First-principles data

Within PBEsol, the (10-10) surface of wurtzite HgS in P63mc (14.4 Å film) is found to have a surface energy per unit area of 0.21 J/m2.
Within PET-OMAD-S (machine-learned potential), intermetallic Li3Ga2 (10-11) in R-3m (thickness t = 10.9 Å) is found to have a surface energy per unit area of 0.76 J/m2.
A (010)-oriented surface of sodium lithium carbide (Na5LiC6) in Imm2 (thickness t = 12.1 Å) was studied in WC (remark: doubtful: it includes the strain energy of another functional's geometry), where its surface energy per unit area equals 0.45 J/m2.
Zr2CN (11-20) in R-3m (thickness t = 8.2 Å) was studied in PBEsol, where its surface energy per unit area equals 3.17 J/m2.
intermetallic ZrNb (001) in P2_1/m (thickness t = 11.3 Å) was studied in PBEsol, where its surface energy per unit area equals 1.81 J/m2.
Within MACE-MPA-0 (machine-learned potential), a (010)-oriented surface of barium strontium silicide (Ba2SrSi6) in C2/m (thickness t = 8.0 Å) is found to have a surface energy per unit area of 0.55 J/m2.
The (11-20) surface of HfZrSe4 in R-3m (9.9 Å film) was studied in PBE (remark: doubtful: it includes the strain energy of another functional's geometry), where its surface energy per unit area equals -0.34 J/m2.
FeB-type LaSi (010) (thickness t = 4.0 Å) was studied in PET-MAD-S 1.6 (machine-learned potential), where its surface energy per unit area equals 0.99 J/m2.
intermetallic AgAuSn (100) in I4mm (thickness t = 5.5 Å) was studied in PET-OMat-S (machine-learned potential), where its surface energy per unit area equals 0.61 J/m2.
ferroelectric LiNbO3 (11-20) (thickness t = 5.2 Å) was studied in SevenNet-0 (machine-learned potential), where its surface energy per unit area equals 0.76 J/m2.
A (11-20)-oriented surface of indium gallium aluminum antimonide (In3GaAlSb5) in R3m (thickness t = 6.8 Å) was studied in PET-OMat-S (machine-learned potential), where its surface energy per unit area equals 0.39 J/m2.
Within PBEsol, hcp Pb (0001) (thickness t = 11.9 Å) is found to have a surface energy per unit area of 0.34 J/m2. In experiments on Pb (Fm-3m), the mean surface energy is 0.61 J/m².
Within PBEsol, a (10-10)-oriented surface of lithium thallium germanide (LiTlGe) in P6_3mc (thickness t = 3.9 Å) is found to have a surface energy per unit area of 0.77 J/m2.
Within PBEsol, a (11-20)-oriented surface of scandium gallium aluminum nitride (Sc2GaAlN4) in P3m1 (thickness t = 8.3 Å) is found to have a surface energy per unit area of 1.54 J/m2.
A (010)-oriented surface of lanthanum yttrium oxide (LaYO3) in P2_1/m (thickness t = 7.6 Å) was studied in PBE, where its surface energy per unit area equals 1.00 J/m2.
The (010) surface of WMoGe2Si2 in Amm2 (4.6 Å film) was studied in revPBE (remark: doubtful: it includes the strain energy of another functional's geometry), where its surface energy per unit area equals 1.68 J/m2.
Within PBE, BaHfCCl (11-20) in R3m (thickness t = 3.6 Å) is found to have a surface energy per unit area of 0.64 J/m2.
intermetallic RuPt (11-20) in P-6m2 (thickness t = 9.6 Å) was studied in PBEsol, where its surface energy per unit area equals 2.75 J/m2.
Within LDA, a (110)-oriented surface of magnesium tin sulfide (MgSnS2) in P4/mmm (thickness t = 8.4 Å) (remark: doubtful: it includes the strain energy of another functional's geometry) is found to have a surface energy per unit area of 0.44 J/m2.
Within MACE-MPA-0 (machine-learned potential), Ruddlesden-Popper Sr2MnO4 (001) (thickness t = 12.5 Å) (remark: not the ground state) is found to have a surface energy per unit area of 0.48 J/m2.
A (11-20)-oriented surface of hafnium zirconium nitride (HfZrN2) in P-6m2 (thickness t = 7.9 Å) was studied in PBE, where its surface energy per unit area equals 2.45 J/m2.
Within PBEsol, α-Ta2C (10-10) in P-3m1 (thickness t = 5.4 Å) is found to have a surface energy per unit area of 3.83 J/m2.
The (11-20) surface of Cs2AgGaCl6 in P-3m1 (7.4 Å film) was studied in MACE-MPA-0 (machine-learned potential), where its surface energy per unit area equals 0.11 J/m2.
The (010) surface of monoclinic Li2ZrO3 in C2/c (13.6 Å film) was studied in r²SCAN (remark: doubtful: it includes the strain energy of another functional's geometry), where its surface energy per unit area equals 2.56 J/m2.
Within PET-MAD-S 1.6 (machine-learned potential), the (100) surface of In3P2As in I4/mmm (3.9 Å film) is found to have a surface energy per unit area of 0.48 J/m2.
The (100) surface of HfO2 in P42/nmc (8.9 Å film) was studied in PBEsol, where its surface energy per unit area equals 1.63 J/m2.
Within PET-OMat-S (machine-learned potential), intermetallic Fe2CoPd (110) in P4/mmm (thickness t = 7.6 Å) is found to have a surface energy per unit area of 1.99 J/m2.
In2BPSb2 (11-20) in P3m1 (thickness t = 4.2 Å) was studied in PBE, where its surface energy per unit area equals 0.25 J/m2.
Within PBE, fluorite-type CoSi2 (110) in Fm-3m (thickness t = 9.4 Å) (remark: doubtful: it includes the strain energy of another functional's geometry) is found to have a surface energy per unit area of 1.74 J/m2.
A (001)-oriented surface of altaite (PbTe) (thickness t = 16.1 Å) was studied in PET-OMat-S (machine-learned potential), where its surface energy per unit area equals 0.14 J/m2.
Within LDA, LaCuOS (100) in P4/nmm (thickness t = 3.9 Å) (remark: doubtful: it includes the strain energy of another functional's geometry) is found to have a surface energy per unit area of 0.94 J/m2.
Within PW91, intermetallic NiAl (001) in Pmmn (thickness t = 15.3 Å) (remark: doubtful: it includes the strain energy of another functional's geometry) is found to have a surface energy per unit area of 1.15 J/m2.